La2Pt4AuGe3 (P-4m2) | r2SCAN | ε2^inter(0.5 eV) 61 | ε2^inter(0.75 eV) 45 | ε2^inter(1 eV) 33 | ε2^inter(1.25 eV) 22 | ε2^inter(1.5 eV) 18 | ε2^inter(2 eV) 11